Calculated properties

When Cd1 Pb1 S1 Se3 Zn2 [Pmm2] is calculated with SCAN+rVV10, the V/N is 26.4 Å3/atom.
We ran r2SCAN+D3(BJ)-ATM on Ba5SrO6 [C2/m] and found that its hole eff. mass (directional harmonic avg.) is 1.031 m₀.